First-principles data

Calculations on an O atom (in CH2O2; bonded to H and C; donating an H bond to O) of reacted HCOOH (turned into C2H5O2 (with CH3 from the slab, on Si)) on amorphous SiO2 with 2.1 OSiMe3 and 2.1 OH per nm² (adsorption density 0.69 nm⁻²) with r2SCAN+rVV10 (remark: one small patch, and a learned potential made the glass; the surface is metastable, as it has a lower form; other products may be lower) yield a d_O-H of 0.97 Å, a d_O-C of 1.40 Å, a H···O hydrogen-bond length (as donor) of 2.11 Å and a height above the topmost non-hydrogen atom of the adsorbate-free surface of -0.6 Å.